Calculated properties

Calculations on ilmenite-type manganese metagermanate with PBEsol+U (remark: without LO-TO splitting) yield a maximum zone-center phonon frequency (no LO-TO splitting) of 670 cm^-1.
With r2SCAN meta-GGA, we obtain for cubic SmTl [Pm$\bar{3}$m] (remark: without LO-TO splitting) a maximum zone-center phonon frequency (no LO-TO splitting) of 79 cm^-1.
With r2SCAN+U, we obtain for hexagonal Mn$_3$SnO$_8$ [P6$_3$mc] (remark: without LO-TO splitting) a maximum zone-center phonon frequency (no LO-TO splitting) of 779 cm^-1.
With r2SCAN+rVV10, we obtain for Tl2Se3 [C2/c] (remark: has imaginary modes; without LO-TO splitting) a maximum zone-center phonon frequency (no LO-TO splitting) of 245 cm^-1.
Calculations on trigonal V$_2$WSe$_4$S$_2$ [P3m1] with r2SCAN+rVV10 (remark: has imaginary modes; without LO-TO splitting) yield a maximum zone-center phonon frequency (no LO-TO splitting) of 422 cm^-1.
Calculations on monoclinic lithium vanadium pyrophosphate [P2$_1$] with r2SCAN+U (remark: without LO-TO splitting) yield a maximum zone-center phonon frequency (no LO-TO splitting) of 1225 cm^-1.
With r2SCAN+rVV10, we obtain for monoclinic TlBaAsS$_4$ [P2$_1$/m] (remark: without LO-TO splitting) a maximum zone-center phonon frequency (no LO-TO splitting) of 430 cm^-1.
Calculations on monoclinic K$_2$Co$_3$V$_2$O$_8$(OH)$_2$ [C2/m] with r2SCAN+U (remark: without LO-TO splitting) yield a maximum zone-center phonon frequency (no LO-TO splitting) of 3562 cm^-1.
Calculations on BaFe4Sb12 [Im-3] with r2SCAN meta-GGA (remark: has imaginary modes; without LO-TO splitting) yield a maximum zone-center phonon frequency (no LO-TO splitting) of 252 cm^-1.
With r2SCAN+U, we obtain for trigonal SrCaVF$_6$ [P$\bar{3}$1c] (remark: without LO-TO splitting) a maximum zone-center phonon frequency (no LO-TO splitting) of 485 cm^-1.
Calculations on rhombohedral Ni$_7$(TeO$_3$)$_6$Cl$_2$ [R$\bar{3}$] with r2SCAN+U (remark: without LO-TO splitting) yield a maximum zone-center phonon frequency (no LO-TO splitting) of 803 cm^-1.
Calculations on B2 HfRu [Pm-3m] with r2SCAN meta-GGA (remark: without LO-TO splitting) yield a maximum zone-center phonon frequency (no LO-TO splitting) of 169 cm^-1.